Simulation summary

Calculations on N trapped at a vacancy of Ni in Ni3Si (Pm-3m) (N next to 5 Ni) with DFT (r2SCAN) yield a minimum N-Ni distance of 1.78 Å and a distance from N to the nearest ideal Ni lattice site (vacant) of 1.60 Å.